Crystal & Space group & System & Functional & Remark & Defect formation enthalpy ΔH$_{f}$ [eV] \\
\hline
Cu$_{6}$InO$_{8}$Cl & #225 & neutral In self-interstitial, relative to the pure elements, supercell of 32 atoms & DFT-HSE06 & doubtful: it includes the strain energy of another functional's geometry & -0.39 \\
ScHf$_{2}$Zr$_{4}$Ti & #123 & neutral antisite Sc on the Hf sublattice (next to 4 Ti and 8 Zr), relative to the pure elements, supercell of 32 atoms & DFT-HSE06 & doubtful: it includes the strain energy of another functional's geometry & -0.03 \\